First-principles data

With transition-state theory on rev-vdW-DF2//r2SCAN+rVV10 (no better than guessing on published processes), we obtain for the initial uptake of Hf(NO3)4 after the inhibitor acetylacetone (enol) (100 Pa; a full layer wherever it stays) on bare Cu(111) vs. a-SiO2 (4.1 OH/nm²) (precursor supplied at 10 Pa) (remark: this method missed its lab check on sticking probabilities; first steps on ideal surfaces, not a film's selectivity; one patch of a glass that a learned potential made; the slab has a lower form; this approach missed its lab check on selectivity; uptake on Cu(111) may be too high) a log10 of the ratio of the uptake rate on Cu(111) to that on SiO2 at 150 °C of 4.7, a log10 of the ratio of the uptake rate on Cu(111) to that on SiO2 at 250 °C of 5.0 and a log10 of the ratio of the uptake rate on Cu(111) to that on SiO2 at 350 °C of 5.2.